DFT results

PBEsol on HSE06 geometries predicts that Sc(Ga)–v(Ga) in gallium nitride (GaN) (charge 0, spin 3/2, about Cs symmetry, nucleus: Ga with 4 N at 1.92 to 1.95 Å, 1.92 Å from the atom with the most spin, mean of 2 alike) has a nuclear quadrupole coupling constant (NQCC) of gallium-69 of 9.90 MHz and a ∫(ρ↑ − ρ↓) dV over the atom's Voronoi cell of -0.001 electrons.